Q: What does DFT (r2SCAN) give for monoclinic Sc3Ti2TaN6 (scandium titanium tantalum nitride) [No. 12] (remark: metallic, and in good metals electrons carry most of the heat)?
A: The Pugh's ratio B/G is 1.39, the speed of sound (longitudinal) is 8.85 km s⁻¹, the transverse elastic wave velocity vt is 5.36 km s⁻¹, the Debye-averaged speed of sound is 5.93 km s⁻¹, the Debye temperature TD is 806 K and the minimum phonon thermal conductivity is 2.3 W/m-K.

Task: estimate the r²SCAN+U+rVV10 result for monoclinic In4CrCl7 (indium chromium chloride) [No. 12].
Answer: magnetic moment 0.28 μ_B/atom